Calculated properties

optB88-vdW//rev-vdW-DF2 predicts that MoO₂Br₂(a) → MoOBr₂(a) + O(a) on the Mo(110) surface with a preadsorbed bromine density of 5.3 atoms/nm² (supercell area of 1.12 nm²) (remark: the same calculation in rev-vdW-DF2 missed its lab check on clean surfaces' barriers; the saddle has no imaginary mode on a rigid slab; the layer rearranges into a higher form than its reference, and a lower one may exist) has an ETS relative to the gas-phase reactant of -3.42 eV and a transition-state destabilisation relative to the clean surface, both energies referenced to the gas (positive = less stable) of 1.61 eV.
HSE06 gives a complex of carbon at the nitrogen position and an interstitial hydrogen atom in β-silicon nitride (global-minimum configuration found for each charge state) (remark: the pair may not be bound; not checked against measurements) a lowest principal elastic dipole moment at charge +2 and EF = Ev (positive sign: defect expands the lattice) of -10.0 eV, an intermediate principal double-force moment of the defect (elastic dipole, positive = expansive), charge +2, Fermi level at the top of the valence band of 14.0 eV and a largest eigenvalue of the defect force-dipole tensor at charge +2, with the Fermi level at the valence band edge (positive when the defect expands the lattice) of 14.0 eV.